First-principles data

## hydroxylated α-cristobalite SiO2(101) (single silanols, 4.9 OH/nm²), band of the O-H stretch of hydrogen-bonded OH bonded to Si (2 modes per cell) at the reacting site before the step Hf-O-H* + HfCl4 → Hf-O-HfCl3* + HCl (earlier: HfCl4 binds at O-H and loses Cl as HCl, then H2O replaces the grafted group's Cl with OH, releasing HCl (three times)), 1.6 nm² cell
rev-vdW-DF2 results
remark: not checked against measurements
infrared intensity (per cell, field normal to the surface): 440 km/mol

## β-Si3N4(0001) functionalized with NH2 at 6.0/nm² and NH at 6.0/nm², band of the N-H stretch of weakly hydrogen-bonded NH bonded to two Si (one mode per cell) at the reacting site before the step N-H* + SiMe2(NMe2)2 → N-SiMe(NMe2)2* + CH4, 1.5 nm² cell
rev-vdW-DF2 results
remark: not checked against measurements
infrared intensity (per cell, field normal to the surface): 12 km/mol

## otherwise H-terminated Si(001)-2×1, band of the Ge-Si stretch of SiH3 bonded to Ge (mixed with the motion of the slab's own bonds; one mode per cell) at the reacting site after the step SiH3Cl(g) → SiH3* + Cl* (at neighbouring atoms of two dimers in one row (bare Ge and bare Ge)), 2.4 nm² cell
GGA-PBEsol results
remark: not checked against measurements; the product may have lower forms
infrared intensity (per cell, field normal to the surface): 0.0 km/mol

## pristine Mo(110) slab, band of the in-plane vibration of H bonded to three Mo (the lower in wavenumber of 2 such; one mode per cell) at the reacting site before the step F* + H* → HF (earlier: HF dissociates at a bond to H), 1.1 nm² cell
rev-vdW-DF2 results
remark: not checked against measurements
infrared intensity (per cell, field normal to the surface): 0.2 km/mol

## Ge(100)-(2×1), with one H on each dimer atom, band of the antisymmetric C-H stretch of CH3 bonded to N (the lower in wavenumber of 2 such; 9 modes per cell) at the reacting site after the step Ge-H* + Hf(NMe2)4 → Ge-Hf(NMe2)3* + HNMe2, 1.3 nm² cell
GGA-PBEsol results
remark: not checked against measurements; the product may have lower forms
infrared intensity (per cell, field normal to the surface): 94 km/mol

## hydroxylated α-Al2O3(0001), with 15.3 bridging OH per nm², band of the antisymmetric Si-Cl stretch of Cl bonded to Si (mixed with the skeletal bend at Si bonded to three Cl and O; 2 modes per cell) at the reacting site after the step O-H* + SiCl4 → O-SiCl3* + HCl, 1.4 nm² cell
rev-vdW-DF2 results
remark: not checked against measurements; the product may have lower forms; less sure, as it couples to atoms that were held
infrared intensity (per cell, field normal to the surface): 3.0 km/mol

## AlN(10-10), with one NH2 on each top Al and one H on each top N, band of the antisymmetric C-H stretch of CH3 bonded to N (mixed with the C-H stretch of CH3 bonded to N; the lower in wavenumber of 2 such; 5 modes per cell) at the reacting site after the step N-H* + Hf(NMe2)4 → N-Hf(NMe2)3* + HNMe2, 0.9 nm² cell
GGA-PBEsol results
remark: not checked against measurements; the product may have lower forms; rough, from few k-points
infrared intensity (per cell, summed over both in-plane directions): 230 km/mol

## hydroxylated (-111) face of monoclinic-phase HfO2 with singly coordinated OH at 2.3 nm⁻² and bridging OH at 2.3 nm⁻², band of the bend of OH bonded to two Hf (the higher in wavenumber of 2 such; 2 modes per cell) at the reacting site before the step O-H* + WF6 → O-WF5* + HF, 1.3 nm² cell
r2SCAN+rVV10 results
remark: not checked against measurements
infrared intensity (per cell, field normal to the surface): 2.0 km/mol